Relaxed structures from a DFT study of GaSb (F-43m); in compression along [111]

They can include metastable forms, forms that only their symmetry keeps from distorting, and reference structures, such as a clean host or a free molecule. Many lattices were held, and may come from another functional.

The crystal (GaSb), relaxed in r2SCAN with its compressive strain held at 0.8% and its other strains free:
{"group": "R3m", "cell": {"a": 4.344, "c": 10.542}, "sites": [["Ga", "3a", 0, 0, 0.9996], ["Sb", "3a", 0, 0, 0.2504]]}

The crystal (GaSb), relaxed in r2SCAN with its compressive strain held at 2% and its other strains free:
{"group": "R3m", "cell": {"a": 4.354, "c": 10.414}, "sites": [["Ga", "3a", 0, 0, 0.9988], ["Sb", "3a", 0, 0, 0.2512]]}

The crystal (GaSb), relaxed in r2SCAN with its compressive strain held at 4% and its other strains free:
{"group": "R3m", "cell": {"a": 4.373, "c": 10.201}, "sites": [["Ga", "3a", 0, 0, 0.9974], ["Sb", "3a", 0, 0, 0.2526]]}

The crystal (GaSb), relaxed in r2SCAN with its compressive strain held at 6% and its other strains free:
{"group": "R3m", "cell": {"a": 4.396, "c": 9.989}, "sites": [["Ga", "3a", 0, 0, 0.9957], ["Sb", "3a", 0, 0, 0.2543]]}

The crystal (GaSb), relaxed in r2SCAN with its compressive strain held at 8% and its other strains free:
{"group": "R3m", "cell": {"a": 4.42, "c": 9.776}, "sites": [["Ga", "3a", 0, 0, 0.9937], ["Sb", "3a", 0, 0, 0.2563]]}

The crystal (GaSb), relaxed in r2SCAN with its compressive strain held at 10% and its other strains free:
{"group": "R3m", "cell": {"a": 4.447, "c": 9.564}, "sites": [["Ga", "3a", 0, 0, 0.9915], ["Sb", "3a", 0, 0, 0.2585]]}

The crystal (GaSb), relaxed in r2SCAN with its compressive strain held at 12% and its other strains free:
{"group": "R3m", "cell": {"a": 4.478, "c": 9.351}, "sites": [["Ga", "3a", 0, 0, 0.9888], ["Sb", "3a", 0, 0, 0.2612]]}

The crystal (GaSb), relaxed in r2SCAN with its compressive strain held at 14% and its other strains free:
{"group": "R3m", "cell": {"a": 4.503, "c": 9.139}, "sites": [["Ga", "3a", 0, 0, 0.9863], ["Sb", "3a", 0, 0, 0.2637]]}

The crystal (GaSb), relaxed in r2SCAN with its compressive strain held at 16% and its other strains free:
{"group": "R3m", "cell": {"a": 4.542, "c": 8.926}, "sites": [["Ga", "3a", 0, 0, 0.9829], ["Sb", "3a", 0, 0, 0.2671]]}

The crystal (GaSb), relaxed in r2SCAN with its compressive strain held at 20% and its other strains free:
{"group": "R3m", "cell": {"a": 4.617, "c": 8.501}, "sites": [["Ga", "3a", 0, 0, 0.9744], ["Sb", "3a", 0, 0, 0.2756]]}

The crystal (GaSb), relaxed in r2SCAN with its compressive strain held at 18% and its other strains free:
{"group": "R3m", "cell": {"a": 4.573, "c": 8.714}, "sites": [["Ga", "3a", 0, 0, 0.9791], ["Sb", "3a", 0, 0, 0.2709]]}

The crystal (GaSb), relaxed in PBEsol with its compressive strain held at 0.8% and its other strains free:
{"group": "R3m", "cell": {"a": 4.329, "c": 10.503}, "sites": [["Ga", "3a", 0, 0, 0.9995], ["Sb", "3a", 0, 0, 0.2505]]}

The crystal (GaSb), relaxed in PBEsol with its compressive strain held at 2% and its other strains free:
{"group": "R3m", "cell": {"a": 4.34, "c": 10.376}, "sites": [["Ga", "3a", 0, 0, 0.9987], ["Sb", "3a", 0, 0, 0.2513]]}

The crystal (GaSb), relaxed in PBEsol with its compressive strain held at 4% and its other strains free:
{"group": "R3m", "cell": {"a": 4.361, "c": 10.164}, "sites": [["Ga", "3a", 0, 0, 0.9972], ["Sb", "3a", 0, 0, 0.2528]]}

The crystal (GaSb), relaxed in PBEsol with its compressive strain held at 6% and its other strains free:
{"group": "R3m", "cell": {"a": 4.386, "c": 9.952}, "sites": [["Ga", "3a", 0, 0, 0.9953], ["Sb", "3a", 0, 0, 0.2547]]}

The crystal (GaSb), relaxed in PBEsol with its compressive strain held at 8% and its other strains free:
{"group": "R3m", "cell": {"a": 4.412, "c": 9.74}, "sites": [["Ga", "3a", 0, 0, 0.9932], ["Sb", "3a", 0, 0, 0.2568]]}

The crystal (GaSb), relaxed in PBEsol with its compressive strain held at 10% and its other strains free:
{"group": "R3m", "cell": {"a": 4.439, "c": 9.529}, "sites": [["Ga", "3a", 0, 0, 0.9908], ["Sb", "3a", 0, 0, 0.2592]]}

The crystal (GaSb), relaxed in PBEsol with its compressive strain held at 12% and its other strains free:
{"group": "R3m", "cell": {"a": 4.465, "c": 9.317}, "sites": [["Ga", "3a", 0, 0, 0.9883], ["Sb", "3a", 0, 0, 0.2617]]}

The crystal (GaSb), relaxed in PBEsol with its compressive strain held at 14% and its other strains free:
{"group": "R3m", "cell": {"a": 4.498, "c": 9.105}, "sites": [["Ga", "3a", 0, 0, 0.9852], ["Sb", "3a", 0, 0, 0.2648]]}

The crystal (GaSb), relaxed in PBEsol with its compressive strain held at 15% and its other strains free:
{"group": "R3m", "cell": {"a": 4.515, "c": 8.999}, "sites": [["Ga", "3a", 0, 0, 0.9832], ["Sb", "3a", 0, 0, 0.2668]]}

The crystal (GaSb), relaxed in PBEsol with its compressive strain held at 14.5% and its other strains free:
{"group": "R3m", "cell": {"a": 4.507, "c": 9.052}, "sites": [["Ga", "3a", 0, 0, 0.9841], ["Sb", "3a", 0, 0, 0.2659]]}

The crystal (GaSb), relaxed in PBEsol with its compressive strain held at 18% and its other strains free:
{"group": "R3m", "cell": {"a": 4.567, "c": 8.682}, "sites": [["Ga", "3a", 0, 0, 0.9768], ["Sb", "3a", 0, 0, 0.2732]]}

The crystal (GaSb), relaxed in PBEsol with its compressive strain held at 16% and its other strains free:
{"group": "R3m", "cell": {"a": 4.53, "c": 8.893}, "sites": [["Ga", "3a", 0, 0, 0.9813], ["Sb", "3a", 0, 0, 0.2687]]}

The crystal (GaSb), relaxed in RPBE with its compressive strain held at 0.8% and its other strains free:
{"group": "R3m", "cell": {"a": 4.45, "c": 10.796}, "sites": [["Ga", "3a", 0, 0, 0.9996], ["Sb", "3a", 0, 0, 0.2504]]}

The crystal (GaSb), relaxed in RPBE with its compressive strain held at 2% and its other strains free:
{"group": "R3m", "cell": {"a": 4.46, "c": 10.665}, "sites": [["Ga", "3a", 0, 0, 0.9989], ["Sb", "3a", 0, 0, 0.2511]]}

The crystal (GaSb), relaxed in RPBE with its compressive strain held at 4% and its other strains free:
{"group": "R3m", "cell": {"a": 4.478, "c": 10.448}, "sites": [["Ga", "3a", 0, 0, 0.9975], ["Sb", "3a", 0, 0, 0.2525]]}

The crystal (GaSb), relaxed in RPBE with its compressive strain held at 6% and its other strains free:
{"group": "R3m", "cell": {"a": 4.5, "c": 10.23}, "sites": [["Ga", "3a", 0, 0, 0.9959], ["Sb", "3a", 0, 0, 0.2541]]}

The crystal (GaSb), relaxed in RPBE with its compressive strain held at 8% and its other strains free:
{"group": "R3m", "cell": {"a": 4.523, "c": 10.012}, "sites": [["Ga", "3a", 0, 0, 0.9941], ["Sb", "3a", 0, 0, 0.2559]]}

The crystal (GaSb), relaxed in RPBE with its compressive strain held at 10% and its other strains free:
{"group": "R3m", "cell": {"a": 4.555, "c": 9.795}, "sites": [["Ga", "3a", 0, 0, 0.9916], ["Sb", "3a", 0, 0, 0.2584]]}

The crystal (GaSb), relaxed in RPBE with its compressive strain held at 12% and its other strains free:
{"group": "R3m", "cell": {"a": 4.582, "c": 9.577}, "sites": [["Ga", "3a", 0, 0, 0.9892], ["Sb", "3a", 0, 0, 0.2608]]}

The crystal (GaSb), relaxed in RPBE with its compressive strain held at 14% and its other strains free:
{"group": "R3m", "cell": {"a": 4.613, "c": 9.359}, "sites": [["Ga", "3a", 0, 0, 0.9863], ["Sb", "3a", 0, 0, 0.2637]]}

The crystal (GaSb), relaxed in RPBE with its compressive strain held at 16% and its other strains free:
{"group": "R3m", "cell": {"a": 4.648, "c": 9.142}, "sites": [["Ga", "3a", 0, 0, 0.9831], ["Sb", "3a", 0, 0, 0.2669]]}

The crystal (GaSb), relaxed in RPBE with its compressive strain held at 20% and its other strains free:
{"group": "R3m", "cell": {"a": 4.732, "c": 8.706}, "sites": [["Ga", "3a", 0, 0, 0.9738], ["Sb", "3a", 0, 0, 0.2762]]}

The crystal (GaSb), relaxed in RPBE with its compressive strain held at 19% and its other strains free:
{"group": "R3m", "cell": {"a": 4.712, "c": 8.815}, "sites": [["Ga", "3a", 0, 0, 0.9768], ["Sb", "3a", 0, 0, 0.2732]]}

The crystal (GaSb), relaxed in RPBE with its compressive strain held at 18% and its other strains free:
{"group": "R3m", "cell": {"a": 4.689, "c": 8.924}, "sites": [["Ga", "3a", 0, 0, 0.9791], ["Sb", "3a", 0, 0, 0.2709]]}

The crystal (GaSb), relaxed in RPBE with its compressive strain held at 17% and its other strains free:
{"group": "R3m", "cell": {"a": 4.666, "c": 9.033}, "sites": [["Ga", "3a", 0, 0, 0.9813], ["Sb", "3a", 0, 0, 0.2687]]}
